First-principles data

## Ge4Se3S (space group P-1), Nb on Ge's site, an ordered alloy, on the 2i site with 1 S + 2 Se neighbours at a mean 2.53 Å
r2SCAN+rVV10 results
Bader charge of the Nb atom (defect charge +2): 1.60 e
Bader charge of the Nb atom (defect charge +1): 1.44 e
Bader charge of the Nb atom (defect charge 0): 1.26 e
Bader charge of the Nb atom (defect charge -1): 1.21 e
Bader charge of the Nb atom (defect charge -2): 1.16 e